Simulation summary

Compound & Space group & Case & Functional & Remark & Result & measured \\
\hline
Mg4Zn4S7Se & P3m1 & -3% biaxial strain in the (10-10) plane & DD-RSH-CAM & - & calculated lowest direct bandgap 3.758 eV & - \\
KBiTi2O6 & R3 & - & LDA+U & - & calculated lowest direct bandgap 2.669 eV & K0.5Bi0.5TiO3 (alloy, P4mm): optical gap = 3.01 eV (ceramic, direct, (αhν)^2 plot, UV-visible Tauc plot) \\
AgAuS4 & P2/c & biaxial ε∥ = +3%, (001) plane & DFT-HSE06 & - & calculated lowest direct bandgap 1.643 eV; E_strained − E_unstrained 6.354 meV atom⁻¹; ⟨σ∥⟩ (tension positive) 1.585 GPa & - \\
GeMg4P8Sn3 & P1 & - & TPSSh & - & calculated lowest direct bandgap 2.240 eV & - \\
Ag3SO3F3 & R3 & - & DFT-PBEsol & doubtful: it relaxed to a cell whose proportions differ from the given one's by over 8% & calculated lowest direct bandgap 0.169 eV & - \\
B2GaO6Y & R-3 & - & DFT-PBEsol & - & calculated lowest direct bandgap 5.225 eV & - \\
MgHg3S2Se2 & Fmm2 & - & DFT-HSE06 & - & calculated lowest direct bandgap 0.999 eV & - \\
Ag4S6SeTeTl4 & P1 & uniaxial strain ε = +2.4% along [001] & DFT-HSE06 & - & calculated lowest direct bandgap 0.262 eV & - \\